Simulation summary

gaseous SiF4(PMe3), name: tetrafluoro(trimethylphosphine)silicon by ωB97X-D3(BJ) → maximum F–Si–P valence angle 180 degrees